Computed values

We ran PBEsol on Al,H-codoped polar orthorhombic HfO2 (Pca2₁) with Al on 3.12% of cation sites and H on 1.56% of anion sites (at zero stress, single quasirandom Hf31AlO63H supercell without domain walls, tensor axes: 1 long axis, 3 along P (P = 0 in fluorite)) (remark: not checked against measurements) and found that its piezoelectric constant d33 is -2.4 pm/V, its piezoelectric constant d31 is -3.0 pm/V, its piezoelectric constant d32 is -1.9 pm/V, its piezoelectric constant d15 is -3.1 pm/V, its piezoelectric constant d24 is 7.5 pm/V and its piezoelectric constant d33,f of a clamped film (along c) is -3.91 pm/V.
When an ordered monolayer of the phosphonic acid C18H39O3P (R-PO(OH)2 → RPO3* + H2, R = octadecyl) on bare Al(111) (4.15 molecules per nm², 2 per cell) is calculated with r2SCAN+rVV10 on rev-vdW-DF2 geometries (remark: not checked against measurements; a thicker slab binds a little more weakly), the reaction energy per molecule (from the uncoated surface and the gas, negative if favourable) is -4.80 eV.